formula & case & method & remark & result \\
\hline
Si0.5Ge0.5(100)-2×1 with one H saturating the dangling bond of each dimer atom & etch step (*Ge)2(*SiH)GeH + Br(g) → (*Ge)2(*SiH)Ge• + HBr(g) (Br• taking H), in-plane cell area of 1.22 nm² & r2SCAN+rVV10 & one random arrangement of the alloy; without the halogen atom's spin-orbit coupling & ZPE correction to the reaction energy (separated reactants → separated products) -0.04 eV \\
otherwise bare Si(001)-(2×1) & reaction SiHCl* → SiCl* + H* (decomposition of an adsorbed fragment; the group's H moves to a surface Si atom that is two bonds from its site) bridging the two atoms of one dimer (Si and Si), surface supercell of 2.36 nm² & r2SCAN+rVV10 & the path was followed in a higher electronic state & change in zero-point energy on reaction -0.01 eV \\